First-principles data

crystal  symmetry  case  method  remark  result
Li (single atom) / free-standing pristine 1L 1H-MoS2  -  where the adatom comes to rest  r2SCAN+rVV10  -  Bader partial charge of lithium 0.91 e; d_min(Li–S) 2.39 Å; d_min(Li–Mo) 3.04 Å
quartz (silicon(IV) oxide)  P3_221  Cu at the Si position, charge -2, spin 1/2, about C2 symmetry, nucleus: O with 2 Si at 1.61 to 1.65 Å, 4.4 Å from the atom with the most spin, mean of 2 alike  HSE06 hybrid DFT  -  ¹⁷O isotropic hyperfine coupling constant -0.59 MHz; ¹⁷O dipolar hyperfine coupling T (A∥ = a_iso + 2T) -0.47 MHz; nuclear quadrupole coupling constant of ¹⁷O -4.90 MHz; asymmetry parameter of the electric-field-gradient (EFG) tensor 0.37; net unpaired spin inside the atomic Voronoi polyhedron 0.002 electrons; l = 1 component of the spin population in the atom's PAW sphere 0.002 electrons
wurtzite gallium mononitride  -  interstitial B, lowest-energy structure on the migration pathway  r2SCAN meta-GGA  a rival form or path lies close; not checked against measurements  lowest principal value of the elastic dipole tensor for q = +1, E_F = E_VBM (positive = expansive) 11.3 eV; middle eigenvalue of the elastic dipole tensor, charge state +1, E_F at the valence band maximum (positive for lattice expansion) 15.6 eV; maximum eigenvalue of the elastic dipole tensor P_ij for q = +1 and E_F = E_VBM (positive = expansive) 25.4 eV
4H-carborundum  -  vacancy on the Si sublattice adjacent to Ti at the Si position, 4H polytype, charge -2, spin 1, on the hexagonal site of Si and the quasi-cubic site of Si, about Cs symmetry, nucleus: Ti with 4 C at 1.85 to 2.10 Å, part of the defect, 4.4 Å from the atom with the most spin  HSE06 hybrid DFT  transition-metal guests' couplings missed their lab check  smallest-magnitude principal value of the ⁴⁷Ti hyperfine tensor 0.03 MHz; ⁴⁷Ti principal hyperfine coupling constant (intermediate in magnitude) 0.10 MHz; principal value of A(⁴⁷Ti) with the largest magnitude 0.33 MHz; core contribution to A_iso(⁴⁷Ti) -0.20 MHz